Calculated properties

Formula & Symmetry & Functional & Remark & Result & experimental value \\
\hline
cubic Re$_2$CoGa & Fm$\bar{3}$m, #225 & MACE-MPA-0 (machine-learned potential) & - & second-order elastic constant C$_{11}$ 250.7 GPa; second-order elastic constant C$_{12}$ 308.0 GPa; second-order elastic constant C$_{44}$ 139.3 GPa & - \\
T-YTaO4 & I41/a & DFT-PBEsol & doubtful: the cell is unstable against strain in DFT & second-order elastic constant C$_{11}$ 248.5 GPa; second-order elastic constant C$_{12}$ 144.9 GPa; second-order elastic constant C$_{13}$ 62.55 GPa; second-order elastic constant C$_{33}$ 212.2 GPa; second-order elastic constant C$_{44}$ 26.50 GPa & - \\
tetragonal RbZn$_2$AsS & I$\bar{4}$m2, #119 & PBE+D3(BJ)+U & doubtful: the cell is unstable against strain in DFT & second-order elastic constant C$_{11}$ 71.81 GPa; second-order elastic constant C$_{12}$ 31.03 GPa; second-order elastic constant C$_{13}$ 15.17 GPa; second-order elastic constant C$_{33}$ 94.97 GPa; second-order elastic constant C$_{44}$ -3.32 GPa & - \\
hexagonal Na$_2$LiBiO$_4$ & P$\bar{6}$m2, #187 & SevenNet-l3i5 (machine-learned potential) & - & second-order elastic constant C$_{11}$ 60.64 GPa; second-order elastic constant C$_{12}$ 100.1 GPa; second-order elastic constant C$_{13}$ 25.19 GPa; second-order elastic constant C$_{33}$ 45.97 GPa; second-order elastic constant C$_{44}$ 22.99 GPa & - \\
hexagonal KLiSe$_2$ & P6$_3$/mmc, #194 & SevenNet-0 (machine-learned potential) & doubtful: the cell is unstable against strain in DFT & second-order elastic constant C$_{11}$ 29.74 GPa; second-order elastic constant C$_{12}$ 14.99 GPa; second-order elastic constant C$_{13}$ 13.59 GPa; second-order elastic constant C$_{33}$ 36.30 GPa; second-order elastic constant C$_{44}$ -20.32 GPa & - \\
trigonal LaAl$_2$Ga$_2$ & P$\bar{3}$m1, #164 & SevenNet-l3i5 (machine-learned potential) & - & second-order elastic constant C$_{11}$ 96.72 GPa; second-order elastic constant C$_{12}$ 50.85 GPa; second-order elastic constant C$_{13}$ 57.74 GPa; second-order elastic constant C$_{33}$ 86.82 GPa; second-order elastic constant C$_{44}$ -29.02 GPa & - \\
tetragonal BaCu$_2$Se$_2$ & I4/mmm, #139 & PET-OMat-S (machine-learned potential) & - & second-order elastic constant C$_{11}$ 102.5 GPa; second-order elastic constant C$_{12}$ 25.37 GPa; second-order elastic constant C$_{13}$ 37.12 GPa; second-order elastic constant C$_{33}$ 95.80 GPa; second-order elastic constant C$_{44}$ -36.01 GPa & - \\
tetragonal LiBiNb$_2$O$_6$ & P4/mmm, #123 & SevenNet-l3i5 (machine-learned potential) & doubtful: the cell is unstable against strain in DFT & second-order elastic constant C$_{11}$ 319.4 GPa; second-order elastic constant C$_{12}$ 91.37 GPa; second-order elastic constant C$_{13}$ 89.08 GPa; second-order elastic constant C$_{33}$ 323.7 GPa; second-order elastic constant C$_{44}$ -2.00 GPa & - \\
tetragonal SnO$_2$ & P4$_2$/nmc, #137 & SevenNet-0 (machine-learned potential) & doubtful: the cell is unstable against strain in DFT & second-order elastic constant C$_{11}$ 249.5 GPa; second-order elastic constant C$_{12}$ 231.3 GPa; second-order elastic constant C$_{13}$ 72.94 GPa; second-order elastic constant C$_{33}$ 172.9 GPa; second-order elastic constant C$_{44}$ -31.48 GPa & - \\
cubic ZnInGe & F$\bar{4}$3m, #216 & DFT (LDA) & doubtful: the cell is unstable against strain in DFT & second-order elastic constant C$_{11}$ 54.82 GPa; second-order elastic constant C$_{12}$ 63.10 GPa; second-order elastic constant C$_{44}$ -22.32 GPa & - \\
hexagonal AuAgSn$_2$In$_2$ & P$\bar{6}$m2, #187 & PET-OMat-S (machine-learned potential) & - & second-order elastic constant C$_{11}$ 68.34 GPa; second-order elastic constant C$_{12}$ 70.92 GPa; second-order elastic constant C$_{13}$ 35.37 GPa; second-order elastic constant C$_{33}$ 77.11 GPa; second-order elastic constant C$_{44}$ 4.89 GPa & - \\
LaAgOSe & P3m1 & DFT-PBEsol & - & second-order elastic constant C$_{11}$ 111.8 GPa; second-order elastic constant C$_{12}$ 89.36 GPa; second-order elastic constant C$_{13}$ 32.68 GPa; second-order elastic constant C$_{33}$ 150.3 GPa; second-order elastic constant C$_{44}$ -3.25 GPa & - \\
cubic PbTiO$_3$ & - & DFT-PBE & doubtful & second-order elastic constant C$_{11}$ 282.5 GPa; Poisson's ratio (Voigt–Reuss–Hill average) 0.276; longitudinal sound speed in the polycrystalline material 6.041 km s⁻¹ & C11 234 GPa (cubic paraelectric, 783 K); PbTiO3 (phase not stated): Poisson's ratio 0.2 (approximate, ceramic with PbTiO3 main phase) \\
rhombohedral CaMgF$_2$I$_2$ & R$\bar{3}$m, #166 & PET-MAD-S 1.6+D3(BJ) (machine-learned potential) & - & second-order elastic constant C$_{11}$ 24.81 GPa; second-order elastic constant C$_{12}$ 6.20 GPa; second-order elastic constant C$_{13}$ 11.51 GPa; second-order elastic constant C$_{33}$ 36.69 GPa; second-order elastic constant C$_{44}$ -29.45 GPa & - \\
InBAsSb & R3m & PET-OMat-S (machine-learned potential) & - & second-order elastic constant C$_{11}$ 115.2 GPa; second-order elastic constant C$_{12}$ 37.41 GPa; second-order elastic constant C$_{13}$ 31.90 GPa; second-order elastic constant C$_{33}$ 18.65 GPa; second-order elastic constant C$_{44}$ -14.53 GPa & - \\
tetragonal MoAl$_2$ & I4/mmm, #139 & PET-OMat-S (machine-learned potential) & doubtful: the cell is unstable against strain in DFT & second-order elastic constant C$_{11}$ 117.8 GPa; second-order elastic constant C$_{12}$ 219.2 GPa; second-order elastic constant C$_{13}$ 99.98 GPa; second-order elastic constant C$_{33}$ 224.2 GPa; second-order elastic constant C$_{44}$ 90.94 GPa & - \\